We ran r2SCAN on Sc$_{\mathrm{Si}}$ in RhSi (Pnma) (remark: not checked against measurements) and found that its dissolution energy of Sc with elemental bulk Sc and Si as reference states is 0.86 eV. When interstitial hydrogen near the HfO$_2$/Ge(001) heterointerface (0.4 Å into the Ge from interface 2, the lower (001) face of Ge against HfO2, bonded to 1 O at charge +1, bonded to 1 O at charge -1) is calculated with r2SCAN (remark: one site in one model; one charge is only metastable; includes a wider rearrangement of the stack; the H stays a proton, with its electrons on the stack's own atoms; its depth differs with its charge; the same calculation in HSE06 missed its lab check), the defect level (+1/-1) above E$_V$ of germanium is 0.78 eV.